SevenNet-0 (machine-learned potential) run on NiPtAg2Cu4 intermetallic (space group P4/mmm), 2/2 superlattice (remark: doubtful: it relaxed to a cell whose proportions differ from the given one's by over 8%) finished: formation energy = 0.06 eV/atom
MS2 run on V2CP MAX phase (space group P63/mmc) (remark: doubtful: it includes the strain energy of another functional's geometry) finished: formation energy = -0.67 eV/atom
rVV10 run on LaPd2GaSb (lanthanum palladium gallium antimonide) (space group Pma2), 2/2 superlattice (remark: doubtful: it includes the strain energy of another functional's geometry) finished: formation energy = -0.79 eV/atom
PET-OMAD-S (machine-learned potential) run on TaNbW2C2N2 (space group Pmm2), 1 + 1 superlattice finished: formation energy = -0.75 eV/atom
DFT-r2SCAN run on LaThAg4 (space group P6/mmm), 1 + 1 superlattice finished: formation energy = -0.21 eV/atom
DFT (LDA) run on SnSeTe, 2D form (remark: doubtful: it includes the strain energy of another functional's geometry) finished: formation energy = -0.10 eV/atom
DFT (LDA) run on TiMoSiGe (space group P-6m2), 2 + 2 superlattice (remark: doubtful: it includes the strain energy of another functional's geometry) finished: formation energy = -0.35 eV/atom
PET-OMat-S (machine-learned potential) run on ordered NiSe0.5S0.5 (space group P-3m1), 4/4 superlattice finished: formation energy = -0.24 eV/atom